P-4m2 phase of Si3Ge with tin substituted for 2.08% of its silicon atoms (7.5×10²⁰ dopants per cm³), ordered alloy, periodic array of neutral dopants, site beside 2 Si and 2 Ge, at the undoped r2SCAN lattice, site symmetry mm2, no spin-orbit coupling | HSE06 on r2SCAN geometries (remark: not checked against measurements; another form is close in energy, and other methods may prefer it) | number of free carriers per dopant in the host's bands 0.00 | calculated gap between the doped cell's filled and empty bands (at the sampled k-points) 0.872 eV